Computed values

DFT (r2SCAN) predicts that a C-on-Si substitution next to interstitial O (C_Si–O_i) in beta-Si3N4 (P6_3/m, No. 176) (charge -2, C1 symmetry, atom: the defect's C, with 1 O and 2 N as neighbours) (remark: further local modes may be missing) has a highest single-atom vibrational wavenumber with all other atoms frozen of 1336 cm^-1, an Einstein wavenumber along the intermediate principal axis (all other atoms fixed) of 969 cm^-1 and a ν̃_E (softest axis, all other atoms fixed) of 631 cm^-1.
RPBE at r2SCAN's lattice gives vanadium (V, which isn't a vacancy) on Si's site next to interstitial F in 4H-SiC (P63mc) (4H polytype, charge +2, Cs symmetry, atom: the defect's F, with 1 C and 1 V as neighbours) a highest single-atom vibrational wavenumber with all other atoms frozen of 728 cm^-1.
DFT (r2SCAN) predicts that a Nb-on-Hf substitution next to interstitial N (Nb_Hf–N_i) in m-HfO2 (charge 0, at a 3-fold site of O, C1 symmetry, atom: the defect's N, with 1 O, 1 Nb and 2 Hf as neighbours) (remark: the structure may be metastable in r2SCAN) has a highest single-atom vibrational wavenumber with all other atoms frozen of 795 cm^-1, an Einstein wavenumber along the intermediate principal axis (all other atoms fixed) of 569 cm^-1 and a ν̃_E (softest axis, all other atoms fixed) of 423 cm^-1.
DFT (r2SCAN) gives a C-on-Si substitution next to a Ga-on-Si substitution (C_Si–Ga_Si) in quartz (SiO2) (P3_221, No. 154) (charge -1, C1 symmetry, atom: the defect's C, with 4 O as neighbours) a highest single-atom vibrational wavenumber with all other atoms frozen of 1028 cm^-1, an Einstein wavenumber along the intermediate principal axis (all other atoms fixed) of 912 cm^-1 and a ν̃_E (softest axis, all other atoms fixed) of 855 cm^-1.
DFT (r2SCAN) predicts that a Si-on-As substitution (Si_As) in ZB GaAs (charge -1, Td symmetry, atom: the defect's Si, with 4 Ga as neighbours) has a highest single-atom vibrational wavenumber with all other atoms frozen of 356 cm^-1, an Einstein wavenumber along the intermediate principal axis (all other atoms fixed) of 356 cm^-1 and a ν̃_E (softest axis, all other atoms fixed) of 355 cm^-1.
DFT (r2SCAN) predicts that interstitial H (H_i) in hexagonal BN (at the measured lattice, charge -1, C3v symmetry, atom: the defect's H, with 1 B as neighbours) has a highest single-atom vibrational wavenumber with all other atoms frozen of 2484 cm^-1, an Einstein wavenumber along the intermediate principal axis (all other atoms fixed) of 1048 cm^-1 and a ν̃_E (softest axis, all other atoms fixed) of 1046 cm^-1.
DFT (r2SCAN) predicts that Al on Si's site next to C on Si's site in diamond cubic Si (Fd-3m) (charge -1, C3v symmetry, atom: the defect's Al, with 1 C and 3 Si as neighbours) has a highest single-atom vibrational wavenumber with all other atoms frozen of 342 cm^-1, an Einstein wavenumber along the intermediate principal axis (all other atoms fixed) of 322 cm^-1 and a ν̃_E (softest axis, all other atoms fixed) of 319 cm^-1.
DFT (r2SCAN) gives C on O's site in rutile SnO2 (P42/mnm) (charge +2, C1 symmetry, atom: the defect's C, with 2 O and 1 Sn as neighbours) a highest single-atom vibrational wavenumber with all other atoms frozen of 1168 cm^-1, an Einstein wavenumber along the intermediate principal axis (all other atoms fixed) of 1054 cm^-1 and a ν̃_E (softest axis, all other atoms fixed) of 541 cm^-1.
DFT (r2SCAN) predicts that a S-on-O substitution next to a Sn-on-Zn substitution (S_O–Sn_Zn) in wurtzite ZnO (charge +2, C3v symmetry, atom: the defect's S, with 3 Zn and 1 Sn as neighbours) (remark: further local modes may be missing) has a highest single-atom vibrational wavenumber with all other atoms frozen of 342 cm^-1, an Einstein wavenumber along the intermediate principal axis (all other atoms fixed) of 310 cm^-1 and a ν̃_E (softest axis, all other atoms fixed) of 310 cm^-1.
DFT (r2SCAN) predicts that a C-on-Al substitution next to a C-on-Al substitution (C_Al–C_Al) in α-Al2O3 (charge +2, Ci symmetry, atom: one of the defect's two C, with 3 O as neighbours) has a highest single-atom vibrational wavenumber with all other atoms frozen of 1297 cm^-1, an Einstein wavenumber along the intermediate principal axis (all other atoms fixed) of 1172 cm^-1 and a ν̃_E (softest axis, all other atoms fixed) of 733 cm^-1.
DFT (r2SCAN) gives a B-on-Ga substitution next to interstitial H (B_Ga–H_i) in wurtzite GaN (P6_3mc, No. 186) (charge +1, Cs symmetry, atom: the defect's H, with 1 N as neighbours) a highest single-atom vibrational wavenumber with all other atoms frozen of 3410 cm^-1, an Einstein wavenumber along the intermediate principal axis (all other atoms fixed) of 770 cm^-1 and a ν̃_E (softest axis, all other atoms fixed) of 726 cm^-1.
RPBE at r2SCAN's lattice gives a C-on-N substitution next to an O-on-N antisite (C_N–O_N) in Si2N2O (Cmc2_1, No. 36) (charge +1, C1 symmetry, atom: the defect's C, with 3 Si as neighbours) a highest single-atom vibrational wavenumber with all other atoms frozen of 928 cm^-1.